Q: What does r2SCAN give for Pt₇TaSr₂P₃ [I4̄m2, tetragonal]?
A: The permittivity at 633 nm (ε1) is 3.6 and the permittivity at 633 nm (ε2) is 19.

Q: What does r²SCAN+rVV10 give for Rb2Hg2Te2S [C2/m]?
A: The energy above hull is 26 meV/atom, the cohesive energy is 2.33 eV/atom, the density is 5.88 g/cm³ and the formation energy with spin-orbit coupling is -0.727 eV/atom.

Task: estimate the r²SCAN+SOC result for hexagonal gallium monophosphide.
Answer: valence spin splitting 0.00 meV and conduction spin splitting 0.00 meV

Task: estimate the r2SCAN result for the 119Sn Mössbauer spectrum of SnZn₅Zr₆ [Immm, orthorhombic].
Answer: isomer shift against CaSnO3 or SnO2 (Sn) 1.66 mm/s, quadrupole splitting (Sn) 0.91 mm/s, field gradient Vzz (Sn) -10.9 ×10²¹ V/m² and field gradient's asymmetry (Sn) 0.21

Q: What does r2SCAN give for Sm4GaSbS9 [Aea2]?
A: The mean Bader charge (Sm) is 1.97 e, the mean Bader charge (Ga) is 1.34 e, the mean Bader charge (Sb) is 1.22 e and the mean Bader charge (S) is -1.16 e.

Q: What does r2SCAN give for BiAgGe₂S₆ [C2/c, monoclinic]?
A: The computed band gap is 1.38 eV.

Task: estimate the r²SCAN+U shifted to the HSE06 gap result for MnSbO₄ [Pbcn, orthorhombic].
Answer: computed onset above band gap 0.31 eV, onset of direct absorption at 10 per μm 2.68 eV, direct absorption at 589 nm 0.00 per μm and efficiency of an ideal solar cell 0.5 μm thick by direct absorption 11.5 %

Task: estimate the r²SCAN+rVV10 result for Sn₂CaRb₃Br₉ [P3̄m1, trigonal].
Answer: energy above hull 72 meV/atom, cohesive energy 3.22 eV/atom, density 3.68 g/cm³ and formation energy with spin-orbit coupling -1.552 eV/atom

Q: What does r2SCAN give for inverse spinel dizinc stannate [P4₁22, tetragonal]?
A: The field gradient Vzz (Sn) is 3.02 ×10²¹ V/m² and the field gradient's asymmetry (Sn) is 0.85.

Q: What does r2SCAN give for Ir₃RuY₂Si₄ [P4̄m2, tetragonal]?
A: The elastic constant (C11) is 269 GPa, the elastic constant (C12) is 152 GPa, the elastic constant (C13) is 144 GPa, the elastic constant (C33) is 274 GPa, the elastic constant (C44) is 54.1 GPa and the elastic constant (C66) is 61.0 GPa.

Q: What does r2SCAN give for GdO₂H₂Cl [P2₁/m, monoclinic]?
A: The hole mass (along a) is 1.5 m_e, the hole mass (along b) is 2.1 m_e and the hole mass (normal to the ab plane) is 3.7 m_e.

Task: estimate the r²SCAN+U result for dicobalt silicate (Co₂SiO₄) [Fd3̄m, cubic].
Answer: effective density of valence states at 300 K 1.5e+20 per cm³, distance to the next valence band of its spin 0.21 eV and distance to the valence top of the other spin 0.12 eV

Q: What does r²SCAN+U+rVV10 shifted to the HSE06 gap give for VMn₂O₉ [P2₁, monoclinic]?
A: The refractive index at 589 nm (along b) is 2.78, the refractive index at 589 nm (at 4° from a) is 3.06 and the refractive index at 589 nm (nearly perpendicular to the ab plane) is 3.28.

Q: What does r²SCAN+rVV10 give for Cd₂BaP₂ [P3̄m1, trigonal]?
A: The shear modulus is 35.5 GPa, the Young's modulus is 88.7 GPa, the Poisson ratio is 0.25, the density is 5.56 g/cm³, the hydrostatic bulk modulus is 58.7 GPa and the universal anisotropy index is 0.14.

Q: What does r²SCAN+rVV10 give for anti-Th3P4-type La₄Sb₃?
A: The mean Bader basin volume (La) is 25.6 Å³ and the mean Bader basin volume (Sb) is 41.3 Å³.

Q: What does r²SCAN+rVV10 give for C₁₃H₇F₄N [P2₁, monoclinic]?
A: The mean Bader basin volume (C) is 9.6 Å³, the mean Bader basin volume (H) is 6.2 Å³, the mean Bader basin volume (N) is 16.2 Å³ and the mean Bader basin volume (F) is 15.8 Å³.